{"compound": "freestanding (001)-oriented Hf0.5Zr0.5O2 thin film 6 cation layers thick, cut from the ferroelectric orthorhombic Pca2_1 phase", "system": "polar c axis, alternating Hf/Zr planes, F⁻ and H⁺ added to the positive and negative faces respectively, 1 of each per 26 Å² surface cell", "method": "HSE06 on r2SCAN+rVV10 geometries", "remark": "not checked against measurements; sensitive to the arrangement of H; the k-mesh can miss a band edge", "IP of the P+ surface [eV]": 7.16, "ionization energy of the negative polar surface [eV]": 7.10, "electron affinity (EA) on the face with positive polarisation charge [eV]": 2.27, "E_vac − E_CBM at the negative polar face [eV]": 2.21, "theoretical band gap (counting any surface states) [eV]": 4.89}
{"compound": "a free-standing (001) film of 6 cation layers cut from tetragonal (P42/nmc) ZrO2", "system": "indexed on a 3.6 × 3.6 × 5.2 Å cell, in-plane lattice relaxed, with areas as cut, bare", "method": "HSE06 on r2SCAN+rVV10 geometries", "remark": "not checked against measurements; the film left that phase as it relaxed, and what it became depends on the search; the k-mesh can miss a band edge", "ionisation energy I (mean of top and bottom faces) [eV]": 9.08, "average electron affinity (EA) of the top and bottom surfaces [eV]": 3.53, "theoretical band gap (counting any surface states) [eV]": 5.55}
{"compound": "isolated slab with 8 metal-atom layers built from bulk P42/nmc HfO2 in the (100) orientation", "system": "orientation given for a 3.6 × 3.6 × 5.2 Å bulk cell, each surface carrying 2 adsorbed H2O per 37 Å²", "method": "r2SCAN+rVV10", "remark": "the same calculation in HSE06 missed its lab check; sensitive to the arrangement of H; the k-mesh can miss a band edge", "depth of the bulk valence band maximum below the average of the two surface vacuum levels [eV]": 5.47}